compound, space group, system, method, refractive index n at 193 nm from the HSE06 band structure, optical birefringence at a wavelength of 193 nm based on the HSE06 electronic structure
wurtzite ZnS, #186, wavelength: 193, DFT-HSE06, 3.04, 0.074
Bi3NbO7, C2221, wavelength: 193, DFT-HSE06, 2.62, 0.144
Tl3MoBrF5, #8, wavelength: 193, DFT-HSE06, 2.30, 0.365
CuGaGeSiAs4, #82, wavelength: 193, DFT-HSE06, 1.77, 0.019
BaNd2MnSeS4, #140, wavelength: 193, DFT-HSE06, 2.27, 0.091
Li3ScAt6, #12, wavelength: 193, DFT-HSE06, 2.40, 0.132
LiIn2MoF6, #225, wavelength: 193, DFT-HSE06, 1.69, 0.000
MgInMoF6, #74, wavelength: 193, DFT-HSE06, 1.92, 1.152
AgTaO3, #167, wavelength: 193, DFT-HSE06, 2.36, 0.070
TeO2, Pbcn, wavelength: 193, DFT-HSE06, 2.28, 0.195
LuBi3O6, Pc, wavelength: 193, DFT-HSE06, 2.63, 0.307
TaON, I41md, wavelength: 193, DFT-HSE06, 2.12, 0.114
tetragonal ZrOS, #129, wavelength: 193, DFT-HSE06, 2.67, 0.133
CaSmFeO4, #39, wavelength: 193, DFT-HSE06, 2.09, 0.155
MoO3, #26, wavelength: 193, DFT-HSE06, 1.79, 0.723
CaYFeO4, #36, wavelength: 193, DFT-HSE06, 2.15, 0.407
ScNbO4, #119, wavelength: 193, DFT-HSE06, 2.52, 0.333
HfOS, #198, wavelength: 193, DFT-HSE06, 3.01, 0.000
TaNbO5, Cc, wavelength: 193, DFT-HSE06, 2.57, 0.221
Hg2CdS3, #5, wavelength: 193, DFT-HSE06, 2.13, 0.160
niningerite (MgS), -, wavelength: 193, DFT-HSE06, 3.66, 0.000
MnTiO4, #65, wavelength: 193, DFT-HSE06, 2.05, 0.513
double perovskite Bi2FeCrO6, -, wavelength: 193, DFT-HSE06, 2.73, 0.021